- substitutional Ga on Si site 1 (2 Ge and 2 Si neighbours) in plane 3 of the a-Ti0.50(Si,Ge)0.50/Si0.5Ge0.5 contact (wide sample 1): a tunnelling model on HSE06 (VASP, unrelaxed) log10 of the specific contact resistance in Ω cm² -9.21
- P in a void of the film (site 2, with 1 Ti and 4 Si as neighbours) at a contact of amorphous Ti0.50Si0.50 on Si, sample 1: a tunnelling model on HSE06 with spin–orbit coupling log10 of the specific contact resistance in Ω cm² -9.15